Simulation summary

W2SSe3 [C2/m], +1% biaxial strain in the (100) plane | GFN1-xTB (tight binding) | volume per atom: 18.7 Å^3/atom